compound; system; method; remark; common logarithm of the rate constant of the back reaction in s⁻¹ per site, at 300 °C and unit coverages
reaction Ru(dmbd)* → Ru(CH3C(CH)C(CH2)CH3)* + H* on Ru/Si-terminated CsCl-type RuSi(110) precovered with 14.4 Si per nm²; 0.97 nm² cell, dmbd: 2,3-dimethylbutadiene; harmonic transition-state theory on r²SCAN+rVV10//rev-vdW-DF2; "the same calculation in rev-vdW-DF2 missed its lab check on clean surfaces' barriers; the surface itself rearranges; an adsorbed state may be short-lived; the barrier may be too high, as the path starts above the reactants' lowest state; the layer rearranges into a higher form than its reference, and a lower one may exist; the barrier may be too low, as DFT didn't follow the whole path"; 0.7